Calculated properties

tetragonal In2FeS4 (space group I-42m, no. 121) | PBE0-1/3 | largest local spin magnetic moment μ_spin 3.568 μ_B
triclinic Zn11NiY (space group P-1, no. 2), neutral Ni_Zn (next to 10 Zn), 26-atom cell, from the pure elements | r2SCAN+rVV10 (remark: doubtful: it includes the strain energy of another functional's geometry) | formation energy E_f -0.3 eV
orthorhombic Bi2NiRb2 (space group Cmcm, no. 63) | mBEEF | magnetization M 0.0 μ_B/atom
tetragonal Ir2Ta(001) surface (space group I41/amd, no. 141), 12.0 Å film | r²SCAN | work function φ 5.1 eV
monoclinic HgSb2SeSCl2 (space group Cm, no. 8) | HSE06 (remark: doubtful: it relaxed to a cell whose proportions differ from the given one's by over 8%) | formation energy -0.4 eV atom⁻¹
trigonal MnSbTe (space group P3m1, no. 156) | r2SCAN+rVV10 | softest optical mode frequency at q = 0 (negative if unstable) 94.80 cm⁻¹
tetragonal Co2CaBP (space group I4mm, no. 107) | GGA-PBEsol | V/N 13 Å³ per atom
ZrTi3Fe2As3 (space group Amm2) | HSE06 | magnetization M 0.6 μ_B/atom
orthorhombic ZnCs2Cl3F2 (space group Amm2, no. 38) | GGA-PBEsol (remark: doubtful: the cell and its end members may not have kept one structure) | formation energy referenced to the P4/mmm phases of Cs2ZnF5 and Cs2ZnCl5 -1.576 meV atom⁻¹
monoclinic CuScSeS (space group Cm, no. 8) | GGA-PBEsol | B0 88 GPa
rhombohedral In2ScSe4 (space group R-3m, no. 166), two-dimensional structure, 1 layer | rev-vdW-DF2 | work function φ 4.3 eV
rhombohedral SnIn3Sr3Ge2H3 (space group R3, no. 146) | AM05 | formation energy -0.4 eV atom⁻¹
rhombohedral PtRh3Sr2 (space group R-3m, no. 166), neutral V_Sr, 24-atom cell | r²SCAN | mean radial displacement of the defect's first coordination shell (positive outward) -0.041 Å | largest displacement magnitude among host-lattice atoms 0.406 Å
tetragonal RhCr8 (space group I4/mmm, no. 139) | r2SCAN+rVV10 (remark: doubtful: a missing or small moment may come from starting with too little spin, or none) | formation energy 0.3 eV atom⁻¹
tetragonal GaNb(001) surface (space group I41/amd, no. 141), 4.9 Å film | TM | DOS near EF (about ±0.2 eV) 0.374 states/eV per atom
MgSiO3 post-perovskite(110) surface (space group Cmcm, no. 63), 5.2 Å film | r2SCAN+rVV10 | E_vac − E_VBM 7.1 eV
ω-WB2, Y_W, 25% Y | r²SCAN | length of lattice vector a 3.043 Å | cell length c 14.79 Å | average distance from the impurity site to the 10 nearest atoms 2.679 Å | atomic volume change ΔΩ/Ω0 8.196 %
tetragonal Mn2LaGeSi (space group I4mm, no. 107) | HSE06 | magnetization M 1.5 μ_B/atom
orthorhombic ZnCu2Au(110) surface (space group Pmmm, no. 47), 13.1 Å film | GGA-PBEsol | DOS near EF (about ±0.2 eV) 0.292 states/eV per atom
tetragonal Pd4Pt4Fe(100) surface (space group I4/mmm, no. 139), 8.2 Å film | HSE06 | DOS near EF (about ±0.2 eV) 0.390 states/eV per atom | degree of spin polarisation around EF -42.88 % | largest local spin magnetic moment μ_spin 3.830 μ_B
tetragonal Al2NaKSi2 (space group P4mm, no. 99), neutral V_Al, 48-atom cell | HSE03 (remark: doubtful) | total spin magnetic moment of the cell 1 μ_B
tetragonal Zn4Cu4Hf (space group I4/mmm, no. 139) | GGA-PBEsol | V/N 14 Å³ per atom
rhombohedral Zn7S4Se3 (space group R3m, no. 160) | r²SCAN | length of lattice vector a 3.891 Å | cell length c 66.96 Å
tetragonal Al3GaZn4Y2 (space group P-4m2, no. 115), Hg_Ga, 1 in 4 | r2SCAN-L | DOS near EF (about ±0.4 eV) 0.272 states/eV per atom